Calculated properties

Q: What does PBEsol+DMFT give for trigonal RuAg₃Co₂ in P3m1?
A: The long-time d-shell moment in the paramagnet (maximum over sites) is 1.315 μ_B, the highest instantaneous on-site magnetic moment of the d electrons is 1.782 μ_B and the quasiparticle mass renormalization is 2.947.

Q: What does PBEsol+DMFT give for YFe2GeP in I4mm?
A: The long-time d-shell moment in the paramagnet (maximum over sites) is 0.207 μ_B, the highest instantaneous on-site magnetic moment of the d electrons is 1.695 μ_B and the quasiparticle mass renormalization is 1.310.

Q: What does PBEsol+DMFT give for Lu3Ru2Al in P4/mmm (-3.6% biaxial strain in the (001) plane, other dimensions held)?
A: The long-time d-shell moment in the paramagnet (maximum over sites) is 0.028 μ_B, the highest instantaneous on-site magnetic moment of the d electrons is 1.433 μ_B and the quasiparticle mass renormalization is 1.047.

Q: What does PBEsol+DMFT give for tetragonal Mn₂GeSe₄ in I4̄2m (-0.8% uniaxial strain parallel to [001])?
A: The long-time d-shell moment in the paramagnet (maximum over sites) is 4.702 μ_B and the highest instantaneous on-site magnetic moment of the d electrons is 4.734 μ_B.

Task: estimate the PBEsol+DMFT result for monoclinic Fe₂P₂O₇ in C2/m.
Answer: long-time d-shell moment in the paramagnet (maximum over sites) 3.875 μ_B and highest instantaneous on-site magnetic moment of the d electrons 3.892 μ_B

Q: What does PBEsol+DMFT give for orthorhombic Co₂Ag₃Ir₃ in Amm2?
A: The long-time d-shell moment in the paramagnet (maximum over sites) is 0.783 μ_B, the highest instantaneous on-site magnetic moment of the d electrons is 1.644 μ_B and the quasiparticle mass renormalization is 1.645.

Task: estimate the PBEsol+DMFT result for TaV2C2 in Immm.
Answer: long-time d-shell moment in the paramagnet (maximum over sites) 0.098 μ_B, highest instantaneous on-site magnetic moment of the d electrons 1.750 μ_B and quasiparticle mass renormalization 1.141

Q: What does PBEsol+DMFT give for PdPt2Sb2 in R-3m (-1% uniaxial strain along [11-20])?
A: The long-time d-shell moment in the paramagnet (maximum over sites) is 0.021 μ_B, the highest instantaneous on-site magnetic moment of the d electrons is 0.710 μ_B and the quasiparticle mass renormalization is 1.007.